Computed values

[r2SCAN+SOC] AuCoZr (Cmcm, #63): magnetocrystalline anisotropy coefficient = 0.12 MJ/m³, E_MCA = 0.037 meV per magnetic atom
[r2SCAN+SOC] ZnMoV2 (Cmmm, #65): magnetocrystalline anisotropy coefficient = 0.029 MJ/m³, E_MCA = 0.0052 meV per magnetic atom
[r2SCAN+SOC] Al4Fe7Cr (P-3m1, #164): magnetocrystalline anisotropy coefficient = -0.36 MJ/m³, E_MCA = -0.041 meV per magnetic atom
[r2SCAN+SOC] AlPtNiMn (I-4m2, #119): magnetocrystalline anisotropy coefficient = -0.11 MJ/m³, E_MCA = -0.019 meV per magnetic atom
[r2SCAN+SOC] Co4FeHf5 (P4/mmm, #123): magnetocrystalline anisotropy coefficient = -0.14 MJ/m³, E_MCA = -0.028 meV per magnetic atom
[r2SCAN+SOC] C12H24MnN10O8 (P-1): magnetocrystalline anisotropy coefficient = 0.0025 MJ/m³, E_MCA = 0.0079 meV per magnetic atom
[r2SCAN+SOC] ZrFeRbS3 (Cmcm, #63): magnetocrystalline anisotropy coefficient = 0.13 MJ/m³, E_MCA = 0.11 meV per magnetic atom, μ₀H_K = 1.3 T, κ (magnetic hardness) = 1.58, upper limit of the energy product = 13 kJ/m³
[r2SCAN+SOC] SnCr2TeO8 (Cmmm, #65): magnetocrystalline anisotropy coefficient = 0.0033 MJ/m³, E_MCA = 0.0014 meV per magnetic atom
[r2SCAN+SOC] Sr3Y2BiCu3FeO12 (Amm2): magnetocrystalline anisotropy coefficient = 0.0057 MJ/m³, E_MCA = 0.0026 meV per magnetic atom
[r2SCAN+SOC] Co5Nb (Cmmm, #65): magnetocrystalline anisotropy coefficient = 0.80 MJ/m³, E_MCA = 0.070 meV per magnetic atom, μ₀H_K = 1.9 T, κ (magnetic hardness) = 0.93, upper limit of the energy product = 234 kJ/m³
[r2SCAN+SOC] La6MnSb2 (P-62m): magnetocrystalline anisotropy coefficient = -0.034 MJ/m³, E_MCA = -0.062 meV per magnetic atom
[r2SCAN+SOC] Ni2Rh2IrPt2 (C2/m): magnetocrystalline anisotropy coefficient = 7.43 MJ/m³, E_MCA = 0.88 meV per magnetic atom, μ₀H_K = 36 T, κ (magnetic hardness) = 5.90, upper limit of the energy product = 53 kJ/m³
[r2SCAN+SOC] In5Co2Mg (P4_2/m, #84): magnetocrystalline anisotropy coefficient = -0.16 MJ/m³, E_MCA = -0.082 meV per magnetic atom
[r2SCAN+SOC] VCr3GaSe8 (R3m, #160): magnetocrystalline anisotropy coefficient = 0.42 MJ/m³, E_MCA = 0.18 meV per magnetic atom, μ₀H_K = 2.5 T, κ (magnetic hardness) = 1.74, upper limit of the energy product = 34 kJ/m³
[r2SCAN+SOC] Ga4Co5Cr (P4/mmm, #123): magnetocrystalline anisotropy coefficient = 0.19 MJ/m³, E_MCA = 0.034 meV per magnetic atom, μ₀H_K = 1.1 T, κ (magnetic hardness) = 1.18, upper limit of the energy product = 34 kJ/m³
[r2SCAN+SOC] NiMn2CrN (P-4m2, #115): magnetocrystalline anisotropy coefficient = -0.26 MJ/m³, E_MCA = -0.031 meV per magnetic atom